quartz (silicon dioxide) (P3_221, No. 154), (Ga(Si)–Li(i)) defect complex, charge -1, spin 1/2, about C1 symmetry, nucleus: O with 2 Si at 1.60 to 1.61 Å, 3.35 Å from the atom with the most spin / HSE (remark: this charge is never the stable one) / p-orbital spin population in the atom's PAW sphere: 0.008 electrons
hexagonal boron nitride, (Al(B)–Be(B)) defect complex, at the measured lattice, charge 0, spin 1/2, about C1 symmetry, nucleus: N with 3 B at 1.43 to 1.47 Å, 2.4 Å from the atom with the most spin / HSE / p-orbital spin population in the atom's PAW sphere: 0.034 electrons
HfZrO4 (HZO) (Pc, No. 7), (Y(Hf)–H(i)) defect complex, polar orthorhombic phase, Hf and Zr in alternate (001) planes, charge -1, spin 1/2, about C1 symmetry, nucleus: O with 1 H at 1.02 Å, 1 Hf at 2.11 Å, 1 Zr at 2.24 Å and 1 Y at 2.38 Å, 3.44 Å from the atom with the most spin / HSE (remark: this charge is never the stable one) / p-orbital spin population in the atom's PAW sphere: 0.052 electrons
wurtzite AlN (P63mc), Ge on Al's site next to Zn on Al's site, charge +1, spin 1/2, about C1 symmetry, nucleus: N with 3 Al at 1.84 to 1.89 Å and 1 Zn at 1.96 Å, 3.29 Å from the atom with the most spin / HSE / p-orbital spin population in the atom's PAW sphere: 0.043 electrons
α-Al2O3 (R-3c), Ga on Al's site next to La on Al's site, charge +2, spin 1, about C1 symmetry, nucleus: O with 3 Al at 1.87 to 1.99 Å, with the most spin / HSE / p-orbital spin population in the atom's PAW sphere: 0.523 electrons
monoclinic zirconium dioxide, Os(Zr), charge +1, spin 3/2, about C1 symmetry, nucleus: O with 1 Os at 2.03 Å and 3 Zr at 2.19 to 2.35 Å, 2.03 Å from the atom with the most spin / HSE / p-orbital spin population in the atom's PAW sphere: 0.056 electrons
wurtzite GaN (P63mc), B on Ga's site next to interstitial F, charge 0, spin 1/2, about Cs symmetry, nucleus: N with 3 Ga at 1.90 to 1.92 Å and 1 F at 2.00 Å, with the most spin / HSE / p-orbital spin population in the atom's PAW sphere: 0.562 electrons
MgO (magnesia), (Al(Mg)–B(Mg)) defect complex, charge +1, spin 1/2, about Cs symmetry, nucleus: O with 1 B at 1.53 Å and 5 Mg at 2.09 to 2.38 Å, 1.53 Å from the atom with the most spin / HSE / p-orbital spin population in the atom's PAW sphere: 0.020 electrons
InGaZnO4 (IGZO) (P2/m, No. 10), (Li(Zn)–Sn(Ga)) defect complex, Ga and Zn ordered in rows, charge +1, spin 1/2, about C1 symmetry, nucleus: O with 2 Ga at 1.97 to 1.98 Å and 1 Li at 2.14 Å, with the most spin / HSE / p-orbital spin population in the atom's PAW sphere: 0.663 electrons
β-gallium(III) oxide, (Ca(Ga)–Fe(Ga)) defect complex, charge -1, spin 5/2, on the Ga site with 6 O at a mean 2.00 Å and the Ga site with 6 O at a mean 2.00 Å, about C1 symmetry, nucleus: O with 3 Ga at 1.85 to 2.11 Å and 1 Fe at 2.08 Å, 2.08 Å from the atom with the most spin / HSE / p-orbital spin population in the atom's PAW sphere: 0.063 electrons
ferroelectric orthorhombic hafnia, (Si(Hf)–Zr(Hf)) defect complex, charge -1, spin 1/2, about C1 symmetry, nucleus: O with 1 Zr at 2.08 Å and 2 Hf at 2.08 to 2.19 Å, 2.56 Å from the atom with the most spin / HSE (remark: the electron may be partly the host's own) / p-orbital spin population in the atom's PAW sphere: 0.014 electrons
A-type lanthana, (Hf(La)–Zr(La)) defect complex, charge +1, spin 1/2, about Cs symmetry, nucleus: O with 1 Zr at 2.05 Å and 3 La at 2.44 to 2.80 Å, part of the defect, 2.05 Å from the atom with the most spin / HSE (remark: this charge is never the stable one) / p-orbital spin population in the atom's PAW sphere: 0.005 electrons
quartz-type germania, (Al(Ge)–F(O)) defect complex, charge -1, spin 1/2, about C1 symmetry, nucleus: O with 2 Ge at 1.72 to 1.79 Å, 1.79 Å from the atom with the most spin / HSE (remark: this charge is never the stable one) / p-orbital spin population in the atom's PAW sphere: 0.046 electrons
rutile (titania), Fe(Ti), charge -1, spin 5/2, about D2h symmetry, nucleus: O with 2 Ti at 1.90 to 1.92 Å and 1 Fe at 2.00 Å, 2.0 Å from the atom with the most spin, mean of 4 alike / HSE / p-orbital spin population in the atom's PAW sphere: 0.084 electrons
hafnon (hafnium orthosilicate), (La(Hf)–P(Si)) defect complex, charge -1, spin 1/2, about C1 symmetry, nucleus: O with 1 P at 1.68 Å and 2 Hf at 2.11 to 2.18 Å, 1.68 Å from the atom with the most spin / HSE (remark: this charge is never the stable one) / p-orbital spin population in the atom's PAW sphere: 0.113 electrons
cubic Y2O3 (Ia-3), Ge on Y's site next to a vacancy of O, charge 0, spin 1/2, on the Y site with 6 O at a mean 2.28 Å, about C1 symmetry, nucleus: O with 1 Ge at 1.92 Å and 3 Y at 2.31 to 2.44 Å, 1.92 Å from the atom with the most spin / HSE (remark: this charge is never the stable one) / p-orbital spin population in the atom's PAW sphere: 0.026 electrons